Formula	Case	Theory	Remark	Energy relative to the bulk monoclinic (P21/c) phase and free H2O at 0 K [meV per cation]	Energy of the crystal that it was cut from relative to the bulk monoclinic (P21/c) phase [meV per cation]
unsupported 8-cation-layer Hf0.5Zr0.5O2 (201) slab cleaved from the antipolar Pbca phase	hkl relative to a 10.0 Å × 5.2 Å × 5.1 Å cell, alternating Hf and Zr cation planes, each surface covered with 6 H2O per 75 Å² cell	r2SCAN+rVV10	not checked against measurements	4.4	21.6